DFT results

Pt5Se9Te [P3m1, #156], neutral vacant selenium site (VSe) (site 6 of 9), 60-atom supercell, referenced to the pure elements
functional: rVV10
formation energy: 1.78 eV